Calculated properties

formula, case, theory, remark, result
Ru(0001) (clean surface), "reaction [C6H15O3Si]* + Hf(OtBu)4 → OtBu* + [C6H15O3Si]Hf(OtBu)3* (Hf(OtBu)4 = tetrakis(tert-butoxo)hafnium) at a full inhibitor layer of trimethoxy(propyl)silane (bound by Si(nPr)(OMe)3 → SiC6H15O3* + ½ H2; 1.9 per nm²), 1.57 nm² cell", r2SCAN+rVV10, "not checked against measurements; a structure isn't fully relaxed; from a constrained structure, not a true saddle", TS energy relative to separated reactants 2.19 eV; activation energy from the adsorbed state 3.20 eV
a-SiO2 with an OH site density of 4.1 sites/nm², "reaction O-H* + Ru(EtCp)2 → O-Ru(EtCp)* + EtCpH (Ru(EtCp)2 = bis(ethylcyclopentadienyl)ruthenium) at a full inhibitor layer of dichlorodimethylsilane (bound by SiMe2Cl2 + H* → SiC2H6Cl* + HCl; 2.8 per nm²), less one molecule per cell,, 1.45 nm² cell", rev-vdW-DF2//r2SCAN+rVV10, not checked against measurements; one patch of a glass that a learned potential made; the slab has a lower form, "TS energy relative to separated reactants 1.66 eV; activation energy from the adsorbed state 2.41 eV; E(adsorbed products) − E(separated reactants) 1.12 eV; overall reaction energy, separated reactants to separated products 1.86 eV"
amorphous HfO2 with 6.7 OH per nm², "reaction O-H* + Ru(tmm)(CO)3 → O-Ru(CO)3(tmm·H)* (Ru(tmm)(CO)3 = tricarbonyl(trimethylenemethane)ruthenium) at a full inhibitor layer of butylphosphonic acid (bound by BuPO3H2 + OH* → PC4H10O3* + H2O; 3.3 per nm²), 1.19 nm² cell", ωB97M-V//r2SCAN+rVV10, "not checked against measurements; a higher saddle may lie on the way; from a constrained structure, not a true saddle; one patch of a glass that a learned potential made", "TS energy relative to separated reactants 2.11 eV; activation energy from the adsorbed state 2.75 eV; ΔE_TS, inhibited minus uninhibited surface, each at its best site 1.56 eV"
amorphous Al2O3 with 7.2 OH per nm², "reaction OH* + tBuCOOH → O2CtBu* + H2O (tBuCOOH = pivalic acid), 1.11 nm² cell", ωB97M-V//r2SCAN+rVV10, r2SCAN+rVV10 missed its lab check on barriers; one patch of a glass that a learned potential made; the slab has a lower form, TS energy relative to separated reactants -1.28 eV
"amorphous Si3N4 film surface with NH2 and NH site densities of 4.3 and 4.3 nm⁻², respectively", "reaction Mo(CO)6 → Mo(CO)5* + CO at a full inhibitor layer of trichloro(propyl)silane (bound by Si(nPr)Cl3 + H* → SiC3H7Cl2* + HCl; 2.6 per nm²), 1.16 nm² cell", HSE06-D3(BJ)//r2SCAN+rVV10, not checked against measurements; its edge-sharing tetrahedra may be unusually reactive; one patch of a glass that a learned potential made; the slab has a lower form, "TS energy relative to separated reactants 1.83 eV; activation energy from the adsorbed state 2.49 eV; ΔE_TS, inhibited minus uninhibited surface, each at its best site 1.34 eV; E(adsorbed products) − E(separated reactants) 0.99 eV; overall reaction energy, separated reactants to separated products 1.02 eV"
W(110) (clean surface), "reaction ZrCp(NMe2)3 → C11H22N3Zr* + H* (by C-H scission; ZrCp(NMe2)3 = (cyclopentadienyl)tris(dimethylamido)zirconium) at a full inhibitor layer of aniline (bound by aniline → C6H6N* + ½ H2; 2.0 per nm²), less one molecule per cell,, 1.48 nm² cell", rev-vdW-DF2//r2SCAN+rVV10, not checked against measurements, "TS energy relative to separated reactants -0.97 eV; activation energy from the adsorbed state 0.27 eV; ΔE_TS, inhibited minus uninhibited surface, each at its best site 1.99 eV; E(adsorbed products) − E(separated reactants) -2.11 eV"
Cu(111) (clean surface), "reaction [C2H5O]* + MoO2Cl2 → Cl* + [C2H5O]MoO2Cl at a full inhibitor layer of ethanol (bound by EtOH → C2H5O* + ½ H2; 4.7 per nm²), 1.48 nm² cell", rev-vdW-DF2//r2SCAN+rVV10, not checked against measurements; a higher saddle may lie on the way, TS energy relative to separated reactants -0.76 eV; activation energy from the adsorbed state 0.62 eV
"TiN (100), bare", "reaction [C5H7O2]* + MoCp2H2 → H* + [C5H7O2]MoH(C5H5)2* (MoCp2H2 = bis(cyclopentadienyl)dihydridomolybdenum) at a full inhibitor layer of acetylacetone (enol) (bound by Hacac → C5H7O2* + ½ H2; 3.4 per nm²), 1.78 nm² cell", rev-vdW-DF2//r2SCAN+rVV10, "not checked against measurements; a structure isn't fully relaxed; from a constrained structure, not a true saddle", TS energy relative to separated reactants 5.74 eV; activation energy from the adsorbed state 6.23 eV
a-TiO2 with an OH site density of 4.1 sites/nm², "reaction TiCl4 → TiCl3* + Cl*, 1.46 nm² cell", HSE06-D3(BJ)//r2SCAN+rVV10, r2SCAN+rVV10 missed its lab check on barriers; one patch of a glass that a learned potential made, TS energy relative to separated reactants -1.10 eV
Mo(110) (clean surface), "reaction [C4H9S]* + GaCl3 → Cl* + [C4H9S]GaCl2* at a full inhibitor layer of butanethiol (bound by BuSH → C4H9S* + ½ H2; 5.9 per nm²), 1.54 nm² cell", r2SCAN+rVV10, not checked against measurements; the top may be a constrained point on the way into the layer, TS energy relative to separated reactants 1.25 eV